| formula | space group | method | intrinsic Seebeck coefficient at 900 K with DOS scattering [uV/K] |
|---|---|---|---|
| CaMgTe2 | R-3m | HSE06 + spin-orbit coupling | -292 |
| Ba3P14 | #14 | r²SCAN + spin-orbit coupling | -775 |